Computed values

With r2SCAN meta-GGA, we obtain for ordered Rb0.5K0.5MnF3 (I-42m) (remark: not the ground state) a magnetization M of 1.00 μB per atom.
With DFT (PBEsol), we obtain for BaCaCoO6W (F-43m) a magnetization M of 0.30 μB per atom.